DFT results

At the rev-vdW-DF2 level, the band of the O-H stretch of OH bonded to three Mo (one mode per cell) at the reacting site before the step OH* → O* + H* (earlier: OH is adsorbed alone) on pristine Mo(110) slab (1.1 nm² surface cell) (remark: such values missed their lab check in r2SCAN+rVV10) shows a harmonic wavenumber of 3606 cm-1.
According to r²SCAN+rVV10, the band of the bend of OH bonded to Si (mixed with the Si-O stretch of OH bonded to Si; motion of the slab's own bonds; 3 modes per cell) at the reacting site after the step O-SiMe3* + AlMe3 → O-AlMe2* + SiMe4 (earlier: SiMe3(NMe2) binds at O-H and loses NMe2 as HNMe2) on α-cristobalite SiO2(101) with 4.9 single silanols per nm² (1.6 nm² cell) (remark: such values missed their lab check in r2SCAN+rVV10; the product may have lower forms) has a harmonic wavenumber (intensity-weighted mean) of 893 cm-1.